DFT results

Calculations on HfZr2NbSe8 (space group #25) with DFT (PBE) (remark: doubtful) yield a density of states within about 0.4 eV of the Fermi level of 0.383 states/eV per atom. Calculations on TaWSe4 (space group #12) with vdW-DF (remark: doubtful) yield a density of states within about 0.4 eV of the Fermi level of 0.451 states/eV per atom. Calculations on V3CrO8 (space group #12) (+3% biaxial strain in the (100) plane, other dimensions held) with DFT (PBE) yield a density of states within about 0.4 eV of the Fermi level of 0.483 states/eV per atom, a spin polarisation near the Fermi level of 90.63 %, a largest spin moment on one atom of 2.605 μB and a mean in-plane stress, positive in tension of 13.19 GPa. With WC, we obtain for W6ZnSiSe6 (space group #174) a density of states within about 0.4 eV of the Fermi level of 0.292 states/eV per atom. With DFT-LDA, we obtain for Ni2GeSi (space group #14) a density of states within about 0.4 eV of the Fermi level of 0.328 states/eV per atom. With r2SCAN meta-GGA, we obtain for NbTi3O8 (space group #25) (-1.2% biaxial strain in the (010) plane) (remark: doubtful) a density of states within about 0.4 eV of the Fermi level of 0.317 states/eV per atom. With DFT (PBEsol), we obtain for Ni5AuZn6 (space group #47) (+0.5% uniaxial strain along [100]) a density of states within about 0.4 eV of the Fermi level of 0.346 states/eV per atom, an energy relative to the unstrained cell of 0.048 meV/atom and a uniaxial stress, positive in tension of 0.509 GPa. Calculations on HfTiSbP (space group #186) with WC yield a density of states within about 0.4 eV of the Fermi level of 0.373 states/eV per atom.